| Formula | Symmetry | Theory | Magnetization M [Bohr magnetons per atom] |
|---|---|---|---|
| Ag2Si2O5 | Pc | r²SCAN | 0.00 |
| tetragonal Cs₂F₄Hg | I4/mmm, #139 | r²SCAN+rVV10 | 0.00 |
| monoclinic Cl₂NbS₂ | C2/m, #12 | r²SCAN+rVV10 | 0.00 |
| orthorhombic B₂LaOs₂ | Fddd, #70 | GGA-PBEsol | 0.00 |
| orthorhombic Br₆Ca₂Hg | Pnnm, #58 | rev-vdW-DF2 | 0.00 |
| RbCaF3 | Pm-3m | r²SCAN | 0.00 |
| Nb2GeSiSb2 | P-4m2 | r²SCAN+rVV10 | 0.00 |
| orthorhombic P₂SiTl₂ | Ibam, #72 | r²SCAN+rVV10 | 0.00 |